DFT results

## MnSe (I-4m2)
PBEsol+DMFT results
largest persistent d-electron local moment in the paramagnet: 4.796 μ_B
max. instantaneous d moment: 4.817 μ_B

## Ti3Rh6Fe2Co (C2/m)
PBEsol+DMFT results
largest persistent d-electron local moment in the paramagnet: 2.007 μ_B
max. instantaneous d moment: 2.458 μ_B

## MgCd3Zn2O6 (Cm), substitutional Ni impurity at the Zn site (site 1 of 2), 1 in 4
PBEsol+DMFT results
largest persistent d-electron local moment in the paramagnet: 1.894 μ_B
max. instantaneous d moment: 1.923 μ_B

## IrCo2Ga (F-43m), substitutional Mn impurity at the Co site (next to 4 Co and 4 Ir), 1 in 16
PBEsol+DMFT results
largest persistent d-electron local moment in the paramagnet: 3.478 μ_B
max. instantaneous d moment: 3.663 μ_B

## Mn3N2, (101)-oriented film, about 11 Å thick, with Fe for the outermost Mn
PBEsol+DMFT results
largest persistent d-electron local moment in the paramagnet: 3.060 μ_B
max. instantaneous d moment: 3.381 μ_B

## Ru3Co4Ge2Si2 (P3m1), substitutional Fe impurity at the Ru site (7-fold site), 1 in 9
PBEsol+DMFT results
largest persistent d-electron local moment in the paramagnet: 1.360 μ_B
max. instantaneous d moment: 2.125 μ_B

## Fe6Co2N (I4/mmm), (101) face, 12.3 Å film
PBEsol+DMFT results
largest persistent d-electron local moment in the paramagnet: 2.520 μ_B
max. instantaneous d moment: 2.763 μ_B

## Ir3Ni (P4/mmm)
PBEsol+DMFT results
largest persistent d-electron local moment in the paramagnet: 0.150 μ_B
max. instantaneous d moment: 1.061 μ_B
quasiparticle mass enhancement: 1.184